Calculated properties

Q: What does rev-vdW-DF2 give for GaBi₃S₃TeSe₂ in Pm, No. 6?
A: The energy relative to the composition-weighted average of Bi₃GaS₃Te₃ and Bi₃GaS₃Se₃ in their Pm forms is 5.257 meV per atom and the orientationally averaged effective hole mass (harmonic average) is 0.547 mₑ.